First-principles data

Calculations on the gas-phase reaction SiF⁻ → Si⁻ + F with ωB97M-V//ωB97X-D3(BJ) (remark: not checked against measurements) yield a dissociation energy at 0 K of 5.59 eV.

With r2SCAN meta-GGA, we obtain for an O atom (bonded to 2 In and 1 Ga; 2.96 Å from the defect) at an O vacancy (charge 0; the missing O was bonded to 1 In, 2 Ga and 1 Zn; nearest metals Ga at 1.6 Å, In at 1.7 Å, Ga at 2.1 Å, Zn at 2.5 Å and Zn at 3.6 Å) in amorphous multicomponent oxide with In, Ga and Zn cations in a mole ratio of 1:2:1 (remark: not checked against measurements; a learned potential made the glass; with the core hole its sign may differ) an initial-state O 1s binding-energy shift (relative to its element's mean in the defect-free film) of -0.69 eV and an initial-state O 1s binding-energy shift (relative to the same atom without the defect) of -0.11 eV.

With LAK + Boltzmann transport, we obtain for Al-terminated CsCl-type NiAl(111) roughened by 0.5 monolayer of its own atoms on random lattice sites (mean of 2 samples, 128 Å² surface cell) (remark: the same calculation in r2SCAN missed its lab check on pure metals) a diffuseness 1 - p of electron scattering (share of drift momentum lost, 0 if specular) of 0.801 and an added resistivity times thickness per surface of a thick film of 12.70 μΩ cm nm.

With r2SCAN+rVV10, we obtain for a Pca2_1 Hf0.5Zr0.5O2 (111) slab in vacuum (5 cation layers) (polar axis c, Hf and Zr in alternate planes, at -1.5% biaxial strain, with 1 × (OH⁻ added on the positive face and H⁺ added on the negative face) per 44 Å² cell) (remark: not checked against measurements; sensitive to the arrangement of H; the k-mesh can miss a band edge) an electron affinity (from the bulk band edge, polarization's positive face) of 2.35 eV and an electron affinity (from the bulk band edge, polarization's negative face) of 1.95 eV.

With r2SCAN on r2SCAN+rVV10 geometries, we obtain for a Si atom (in Cl3Si; bonded to 3 Cl, and to O of the surface) of reacted SiCl4 (split into Cl3Si (on O) and Cl (on Ga)) on amorphous InGaZnO4 with 6.9 OH per nm² (coverage 0.86 per nm²) (remark: one small patch, and a learned potential made the glass; the surface is metastable, as it has a lower form; other products may be lower) a Bader charge of Si (ground state) of 2.98 e, a Bader charge of Si (with the core hole, counting its charge) of 2.64 e and an adsorbate's gain of Bader electrons with the core hole (which overstates the charge transfer) of 0.31.

Calculations on the point defect W_{Ni} in cubic nickel disilicide (NiSi2) (space group No. 225) with DFT (PBEsol) (remark: not checked against measurements) yield a change in formation energy at a hydrostatic volume change of -1.5% of 122 meV, a change in formation energy at a hydrostatic volume change of +1.5% of -114 meV, a change in formation energy at -2% biaxial strain in the (001) plane of 179 meV, a change in formation energy at +2% biaxial strain in the (001) plane of -19 meV, a change in formation energy at -1% strain under uniaxial stress along [100] of 22 meV and a change in formation energy at +1% strain under uniaxial stress along [100] of -4 meV.

Calculations on a Ga atom (bonded to 4 O; 3.14 Å from the defect) at interstitial H (charge -1; as a hydroxyl; nearest metals Zn at 2.6 Å, In at 2.6 Å, In at 2.7 Å, Ga at 3.0 Å and Ga at 3.1 Å) in amorphous multicomponent oxide with In, Ga and Zn cations in a mole ratio of 1:3:2 with HSE06 on r2SCAN geometries (remark: such values missed their lab check; a learned potential made the glass; metals trap two of the electrons, and in HSE06 such forms are almost never as stable as charge +1) yield a quadrupole coupling C_Q of ⁷¹Ga of -12.2 MHz.

With r2SCAN+rVV10 on r2SCAN geometries, we obtain for an added copper atom in sp²-hybridized amorphous BN (average of the lowest-energy sites of the cells) (remark: not checked against measurements; the glass is a bond-switching model; the guest binds to a flaw of the glass in some cells; a charge between them is left out, as it didn't stay on the guest) a transition level above valence band (+1/-1) of 1.70 eV.

With ωB97M-V//ωB97X-D3(BJ), we obtain for the gas-phase ligand exchange SiBr4 + AlCl3 → SiBr3Cl + AlBrCl2 a Eckart tunneling factor at the highest transition state (100 °C) of 1, a Eckart tunneling factor at the highest transition state (200 °C) of 1, a Eckart tunneling factor at the highest transition state (300 °C) of 1 and a Eckart tunneling factor at the highest transition state (400 °C) of 1.

Calculations on Si(CH3)3(a) → Si(CH3)2(a) + CH3(a) on the molybdenum (110) surface with harmonic transition-state theory on rev-vdW-DF2 (remark: this method missed its lab check on barriers) yield a log10 of the forward rate constant in s⁻¹ (200 °C) of 7.9, a log10 of the forward rate constant in s⁻¹ (300 °C) of 8.8, a log10 of the forward rate constant in s⁻¹ (400 °C) of 9.4 and a log10 of the backward rate constant in s⁻¹ (300 °C, per site at unit coverages) of 4.5.

With HSE06 ΔSCF on r2SCAN+rVV10 geometries, we obtain for a surface F atom (bonded to Al of the adsorbate; 0.7 Å below the adsorbate-free surface's top heavy atom) beside reacted AlMe2Cl (split into CH3AlClF (with F from the slab, on F) and CH3 (on Si)) on F-terminated Si(100)-(2×1) (one F per dimer atom) (adsorbed at a surface density of 0.85 × 10¹⁴ per cm²) (remark: its lab check passed, but had no case like this; other products may be lower) a core-level F 1s binding energy (from the vacuum level of the adsorbate-free surface, calibrated to one measured line) of 691.04 eV.

Calculations on the aqueous cleavage of the Si-O bond of Si(NH2)(OH)2-OSiH3 (a cluster model of silicon oxynitride) by H3PO4 (3 further explicit waters, etchant at 1 mol/L, associative path) with PBE0-D3(BJ)/SMD//B3LYP-D4 (remark: this method missed its lab check; no saddle was found, so a constrained structure stands in for it) yield a Gibbs energy of the first transition state relative to the separated reactants (Si-O forms, 25 °C) of 2.0 kJ/mol.